{"compound": "rutile TiO2", "space_group": "P42/mnm", "system": "Ir on Ti's site, charge +2, spin 3/2, about D2h symmetry, nucleus: Ti with 6 O at 1.86 to 2.06 Å, 3.06 Å from the atom with the most spin, mean of 2 alike", "method": "HSE06", "remark": "not checked against measurements", "⁴⁷Ti QCC [MHz]": 11.1, "asymmetry parameter η": 0.89}